| Crystal | System | Method | Remark | Segregation energy at the most stable site, relative to the most stable site in bulk Rh (negative = bound) [eV] |
|---|---|---|---|---|
| titanium at a Σ7 (321)[-111] symmetrical tilt grain boundary in face-centered cubic rhodium | solute coverage 1.23 atoms/nm² | r²SCAN | this method missed its lab check; the solute's site lies off the boundary plane | -0.02 |